Mg3TaRh4 in R-3m; r²SCAN; electronic DOS in a window of about ±0.2 eV centered on the Fermi energy 0.277 states/eV per atom
B2AsP in Cm; optB86b-vdW; cell volume per atom 12.8 Å^3/atom
tetragonal Ag2CdI4 in I-42m; vdW-DF3-opt2; theoretical lowest direct bandgap 1.517 eV
Li3CoNi5Ge3 in Imm2; r²SCAN; cell volume per atom 11.0 Å^3/atom
CuGa3Sb2Te2 in P-4m2; PBEsol; cell volume per atom 27.7 Å^3/atom
Ni2Sc2Si in Immm; vdW-DF2 (remark: without LO-TO splitting); highest-frequency Γ mode without LO–TO splitting 333 cm-1
CuAu-ordered copper gallium telluride; HSE06; theoretical VBM–CBM gap 0.69 eV; vs experiment: CuGaTe2 (chalcopyrite, I-42d): band gap 1.18 eV
AgFeO4 in I-4; PBEsol+DMFT; max. long-lived d moment (PM state) 0.860 μ_B; largest unscreened (instantaneous) d-shell local moment 1.883 μ_B
ZnNiNa2O4 in P2/m; HSE06 (remark: doubtful); theoretical lowest direct bandgap 1.382 eV
Ga2In2P3Sb in Cmm2; r²SCAN; wavenumber of the lowest-lying optical phonon at the Brillouin zone centre (negative if imaginary) 62.08 cm-1; average κL at room temperature 21.16 W m-1 K-1; average lattice thermal conductivity of the isotopically pure crystal at room temperature 21.52 W m-1 K-1
RhIrHfSc in F-43m; rSCAN; formation energy from the elements -1.06 eV atom⁻¹
Ga5N4As in I-4m2, lattice parameters set to Al5N4As values; r²SCAN; electronic DOS in a window of about ±0.2 eV centered on the Fermi energy 0.065 states/eV per atom